When an S atom (bonded to 2 Ni and 2 Al of the surface) of reacted COS (split into CO (on Ni) and S (on Al and Ni)) on clean (110) surface of NiAl (coverage 1.08 per nm²) is calculated with r2SCAN+rVV10 (remark: other products may be lower), the minimum S–Ni bond distance to the substrate is 2.25 Å, the maximum S–Ni bond distance to the substrate is 2.26 Å, the minimum S–Al bond distance to the substrate is 2.40 Å, the maximum S–Al bond distance to the substrate is 2.47 Å and the z − z(top heavy atom of the adsorbate-free surface) is 1.4 Å. We ran DFT-r2SCAN on the point defect Si_As in gallium arsenide (charge -1, Td symmetry, local vibrational mode: the only one, 3-fold degenerate) and found that its isotopic shift Δν in the harmonic approximation (³⁰Si relative to ²⁸Si at the Si atom of the defect) is -10.5 cm^-1. When an isolated Mg⁰–Zr⁰ atom pair (lowest electronic state found, relative to the separate atoms) is calculated with scalar-relativistic CCSD(T) (remark: not checked against measurements; less sure, as one determinant describes the pair poorly), the interaction energy at a separation of 2.4 Å is 0.822 eV. When the etch step (*O)SiF3 + HF(g) → *OH + SiF4(g) (HF breaking the last Si-O back bond) on α-cristobalite SiO2(101) with 4.9 single silanols per nm² (1.63 nm² cell) is calculated with r2SCAN+rVV10 (remark: charges from the smooth valence density), the transition-state Bader charge q of the reacting oxygen atom is -1.56 e, the transition-state Bader charge q of the reacting silicon atom is 3.29 e, the transition-state Bader charge q of the reacting fluorine atom is -0.79 e and the transition-state Bader charge q of the reacting hydrogen atom is 0.70 e. When B out-diffusion at the Ni/Si-terminated NiSi(111) surface (axes b < a < c, 1.3 B atoms/nm², from its most stable site up to 2.15 Å deep to that on the surface) is calculated with BEEF-vdW on rescaled rev-vdW-DF2 geometries (remark: not checked against measurements), the ZPE-uncorrected overall barrier is 0.03 eV. We ran r2SCAN ΔSCF on r2SCAN+rVV10 geometries on a surface Co atom (bonded to 9 Co, and to Si of the adsorbate; level with the adsorbate-free surface's top heavy atom; one of 3 alike) beside reacted SiMe3Cl (split into C2H6Si (on Co), CH3 (on Co) and Cl (on Co)) on bare Co(0001) surface (coverage 1.19 per nm²) (remark: its lab check passed, but had no case like this; its calibration, in a metal, may not carry over; other products may be lower; about the mean of a spin-split line) and found that its Fermi-referenced Co 2p3/2 XPS binding energy calibrated to a single measured peak is 778.42 eV. When H2O adsorbed on a full inhibitor layer of (dimethylamino)trimethylsilane (bound by SiMe3(NMe2) + H* → SiC3H9* + C2H7N; 3.9 per nm²) on amorphous Ta2O5 film surface with an areal OH density of 4.7/nm² (1.27 nm² cell) is calculated with transition-state theory on ωB97M-V//r2SCAN+rVV10 (remark: r2SCAN+rVV10 missed its lab check on layers' densities and losses; one patch of a glass that a learned potential made; the slab has a lower form), the Arrhenius desorption activation energy of the intact molecule at 250 °C is 0.65 eV, the lg(k_des/s⁻¹), molecular desorption, T = 150 °C is 8.7, the lg(k_des/s⁻¹), molecular desorption, T = 250 °C is 10.2, the lg(k_des/s⁻¹), molecular desorption, T = 350 °C is 11.2 and the lg(k_des/s⁻¹), molecular desorption, T = 450 °C is 11.9. We ran RPBE//rev-vdW-DF2 on the surface reaction CH3C(CH)CHC(C)CH2(ads) + O(ads) → CH3C(C)CHC(C)CH2(ads) + OH(ads) on Ru(10-15) (remark: not checked against measurements) and found that its reaction energy with each species adsorbed separately is -0.31 eV.